DFT results

ZrCr2Na3Te6 (C2/m) was studied in r2SCAN+rVV10, where its resistivity–mean free path product along the worst axis equals 132 ×10⁻¹⁶ Ω m² and its transport spin polarization Pt equals 100 %. Ag6SbBr12 (R-3) was studied in r2SCAN+rVV10, where its resistivity–mean free path product along the worst axis equals 295 ×10⁻¹⁶ Ω m². Within r2SCAN, V4ZrB2 (Cmmm) is found to have a resistivity–mean free path product along the worst axis of 17.1 ×10⁻¹⁶ Ω m². Within r2SCAN, Ba2AuIn3 (Cm) is found to have a resistivity–mean free path product along the worst axis of 38.8 ×10⁻¹⁶ Ω m² and a transport spin polarization Pt of 8 %. In4IrMg (I4/mcm) was studied in r2SCAN, where its resistivity–mean free path product along the worst axis equals 21.1 ×10⁻¹⁶ Ω m². Within r2SCAN, Sn2Au3Rb2 (P21/c) is found to have a resistivity–mean free path product along the worst axis of 67.6 ×10⁻¹⁶ Ω m². Within r2SCAN, W3P (I-42m) is found to have a resistivity–mean free path product along the worst axis of 21.5 ×10⁻¹⁶ Ω m². Within r2SCAN, ScCo2IrB (P4/mmm) is found to have a resistivity–mean free path product along the worst axis of 26.6 ×10⁻¹⁶ Ω m². Within r2SCAN, InPt5Ni2La2 (P4/mbm) is found to have a resistivity–mean free path product along the worst axis of 24.9 ×10⁻¹⁶ Ω m². Ni4TaHf (Imma) was studied in r2SCAN, where its resistivity–mean free path product along the worst axis equals 29.6 ×10⁻¹⁶ Ω m². Within r2SCAN, Nb2VRu9 (P4/mmm) is found to have a resistivity–mean free path product along the worst axis of 7.46 ×10⁻¹⁶ Ω m². Within r2SCAN, In2VTi3N2 (P3m1) is found to have a resistivity–mean free path product along the worst axis of 56.3 ×10⁻¹⁶ Ω m².